Ba₃Tl on an a-HfO₂ substrate was studied in r2SCAN with HSE06 band edges (remark: a learned potential made the glass; doubtful), where its barrier height ΦBp equals 4.572 eV.
Within r2SCAN, an YNi₅ contact on 4H-SiC(0001) is found to have an interface energy E_int of 1.01 J m-2.